According to HSE03, a (100)-oriented surface of Au-Ag-Al compound AuAg4Al (Cmmm) (7.8 Å thick film) has a DOS near E_F (about ±0.2 eV) of 0.324 states/eV per atom. According to N12, a (110)-oriented surface of yttrium rhodium antimonide (YRhSb) (F-43m) (11.4 Å thick film) has a DOS near E_F (about ±0.2 eV) of 0.776 states/eV per atom. At the vdW-DF3-opt2 level, a (100)-oriented surface of β-molybdenum monoboride (6.3 Å thick film) shows a DOS near E_F (about ±0.2 eV) of 0.725 states/eV per atom. According to DFT-LDA, a (001)-oriented surface of hafnium cobalt silicide (HfCoSi) (Pnma) (7.0 Å thick film) has a DOS near E_F (about ±0.2 eV) of 0.936 states/eV per atom. At the DFT (r2SCAN) level, a (10-10)-oriented surface of Sr-Ni-Cu compound SrNiCu2 (R-3m) (5.9 Å thick film) (remark: doubtful) shows a DOS near E_F (about ±0.2 eV) of 0.639 states/eV per atom. According to hybrid DFT (HSE06), a (010)-oriented surface of Y-Zn-Al compound Y3Zn2Al3 (Cmcm) (10.5 Å thick film) has a DOS near E_F (about ±0.2 eV) of 0.389 states/eV per atom. At the hybrid DFT (HSE06) level, the (10-10) surface of Nb2Co3Sn (P63/mmc) (12.9 Å film) shows a DOS near E_F (about ±0.2 eV) of 0.619 states/eV per atom. At the DFT (r2SCAN) level, a (11-20)-oriented surface of samarium palladium phosphide (SmPdP) (P63/mmc) (4.1 Å thick film) shows a DOS near E_F (about ±0.2 eV) of 1.519 states/eV per atom, a spin polarization near the Fermi level of 47.55 % and a largest atomic spin magnetic moment of 5.442 Bohr magnetons. According to DFT (r2SCAN), the (100) surface of ZrNi2Al5 (I4/mmm) (8.0 Å film) has a DOS near E_F (about ±0.2 eV) of 0.464 states/eV per atom. According to HSE12, a (001)-oriented surface of Hf-Ti-In compound HfTi5In6 (Immm) (12.6 Å thick film) has a DOS near E_F (about ±0.2 eV) of 0.605 states/eV per atom. At the DFT (r2SCAN) level, a (11-20)-oriented surface of ZrHfCN (P3m1) (4.8 Å thick film) shows a DOS near E_F (about ±0.2 eV) of 0.523 states/eV per atom. According to DFT (r2SCAN), a (001)-oriented surface of scandium titanium tin nitride (Sc2Ti2Sn2N) (I4/mmm) (7.4 Å thick film) has a DOS near E_F (about ±0.2 eV) of 0.717 states/eV per atom. At the DFT-LDA level, the (100) surface of TaMo (C2/m) (7.9 Å film) (remark: doubtful) shows a DOS near E_F (about ±0.2 eV) of 0.758 states/eV per atom. At the DFT-LDA level, the (100) surface of TlCuF3 (I4/mcm) (8.9 Å film) shows a DOS near E_F (about ±0.2 eV) of 0.261 states/eV per atom. At the HSE03 level, a (10-10)-oriented surface of hafnium copper silicide (Hf3Cu4Si2) (P-62m) (21.6 Å thick film) shows a DOS near E_F (about ±0.2 eV) of 0.336 states/eV per atom. At the DFT (r2SCAN) level, a slab cut parallel to the (10-10) plane of Y-Rh-Ga-Sn compound Y3RhGa3Sn2 (slab thickness of about 12 Å, indexed in the ordered cell, Sn atoms nearest the surface replaced with Si) shows a DOS near E_F (about ±0.2 eV) of 0.331 states/eV per atom. At the DFT (r2SCAN) level, a (10-10)-oriented surface of Hf-Rh-Pd-Al compound Hf3RhPd2Al3 (P-62m) (6.2 Å thick film) shows a DOS near E_F (about ±0.2 eV) of 0.903 states/eV per atom. According to DFT (r2SCAN), a (110)-oriented surface of Y-Hf-Rh compound Y4HfRh5 (P4/mmm) (9.4 Å thick film) has a DOS near E_F (about ±0.2 eV) of 0.658 states/eV per atom. At the DFT (r2SCAN) level, a slab cut parallel to the (001) plane of Tm (thulium) (t ≈ 8 Å, outermost Tm atoms replaced with La) (remark: doubtful: the cell isn't fully relaxed) shows a DOS near E_F (about ±0.2 eV) of 2.137 states/eV per atom, a spin polarization near the Fermi level of -57.76 % and a largest atomic spin magnetic moment of 2.030 Bohr magnetons. According to r²SCAN+SOC, a (11-20)-oriented surface of lanthanum iridium arsenide (LaIrAs2) (R-3m) (6.1 Å thick film) has a DOS near E_F (about ±0.2 eV) of 0.584 states/eV per atom. At the DFT (r2SCAN) level, a (11-20)-oriented surface of Sr-Mg-Pd-Sn compound SrMgPd4Sn2 (R-3m) (4.5 Å thick film) (remark: doubtful) shows a DOS near E_F (about ±0.2 eV) of 0.457 states/eV per atom. At the TASK level, a (001)-oriented surface of rock-salt indium monoselenide (Fm-3m) (11.6 Å thick film) shows a DOS near E_F (about ±0.2 eV) of 0.376 states/eV per atom. According to hybrid DFT (HSE06), the Sc-Zr-Co compound ScZr4Co5 (P4/mmm) has a DOS near E_F (about ±0.2 eV) of 0.344 states/eV per atom, a spin polarization near the Fermi level of 53.30 % and a largest atomic spin magnetic moment of 1.717 Bohr magnetons. At the hybrid DFT (HSE06) level, a (10-10)-oriented surface of Pd-Cu compound Pd3Cu (P63/mmc) (9.3 Å thick film) (remark: doubtful) shows a DOS near E_F (about ±0.2 eV) of 0.717 states/eV per atom.